{"formula": "Ag2CdSnSe4", "sg": "Fmm2, No. 42", "xc": "r2SCAN0", "calculated E_gap [eV]": 1.58}